Calculations on an O atom (bonded to 2 In and 1 Zn; to 2 In and 2 Zn without the defect; 2.75 Å from the defect) at an O vacancy holding one H (charge +1; as H on metal; the missing O was bonded to 1 In, 1 Ga and 2 Zn; nearest metals Ga at 1.9 Å, Zn at 2.3 Å, Zn at 2.4 Å, In at 2.5 Å and Zn at 3.2 Å) in am-InGaZnO4 with HSE06 on r2SCAN geometries (remark: such values missed their lab check; a learned potential made the glass) yield a ¹⁷O quadrupole coupling constant (C_Q) of 5.07 MHz.